Crystal, System, Theory, Remark, "ε(+2/+1) − E_VBM, a-InGaZn4O7 [eV]", "ε(+2/0) − E_VBM, a-InGaZn4O7 [eV]"
oxygen vacancy (V_O) close to the interface between amorphous HfO2 and amorphous InGaZn4O7, "distance to interface 1 = 5.4 Å, in a-HfO2, Hf coordination number 3", TASK, one site in one model; one charge is only metastable; the defect moves or rebonds away from this site; not converged with the cell's size; a lower structure may be missing; the same calculation in HSE06 missed its lab check, 5.01, 4.02